At the PBEsol on HSE06 geometries level, S on O's site next to W on Hf's site in monoclinic HfO2 (P21/c) (charge -1, spin 3/2, on the O site with 3 Hf at a mean 2.08 Å, about C1 symmetry, nucleus: Hf with 7 O at 1.99 to 2.28 Å, 3.84 Å from the atom with the most spin) (remark: hardly checked against measurements for such a metal; the isotropic part lacks core polarization) shows an isotropic component of the ¹⁷⁷Hf hyperfine tensor of 5.87 MHz and a dipolar ¹⁷⁷Hf hyperfine coupling constant T (A∥ = a$_{iso}$ + 2T) of -0.53 MHz.